First-principles data

Formula  Symmetry  Theory  Result
F7GeTa  P2_1  r²SCAN+rVV10  average Bader volume of Ge 16.1 Å3; average Bader volume of Ta 8.7 Å3; average Bader volume of F 13.2 Å3
Mg2RhSi  P6_3/mmc  r2SCAN  average Bader volume of Mg 6.4 Å3; average Bader volume of Rh 33.3 Å3; average Bader volume of Si 20.6 Å3
AuS2Y  Pnma  r2SCAN  average Bader volume of Y 14.6 Å3; average Bader volume of Au 27.0 Å3; average Bader volume of S 27.2 Å3
Cm(H2PO2)3·H2O  P-1  r²SCAN+rVV10  average Bader volume of Cm 16.3 Å3; average Bader volume of H 8.1 Å3; average Bader volume of P 4.7 Å3; average Bader volume of O 16.1 Å3
InSbSe3  Pnma  r²SCAN+rVV10  average Bader volume of In 16.7 Å3; average Bader volume of Sb 25.6 Å3; average Bader volume of Se 31.1 Å3
BaSn2Zn2  I4/mmm  r2SCAN  average Bader volume of Ba 28.1 Å3; average Bader volume of Zn 19.8 Å3; average Bader volume of Sn 31.1 Å3
InLa2Ni16  R3m  r2SCAN  average Bader volume of La 18.9 Å3; average Bader volume of Ni 12.3 Å3; average Bader volume of In 14.5 Å3
L12 lanthanum tristannide  -  r2SCAN  average Bader volume of La 23.0 Å3; average Bader volume of Sn 29.2 Å3
La2GeSi  Cmc21  r2SCAN  average Bader volume of La 25.2 Å3; average Bader volume of Ge 27.6 Å3; average Bader volume of Si 27.3 Å3
Al2Cu4TiZn  P4/mmm  r2SCAN  average Bader volume of Ti 10.3 Å3; average Bader volume of Cu 16.0 Å3; average Bader volume of Zn 12.5 Å3; average Bader volume of Al 9.2 Å3
Pt3In2Si  Cmcm  r2SCAN  average Bader volume of Pt 21.7 Å3; average Bader volume of In 17.2 Å3; average Bader volume of Si 10.3 Å3
Se  Cc  r²SCAN+rVV10  average Bader volume of Se 29.3 Å3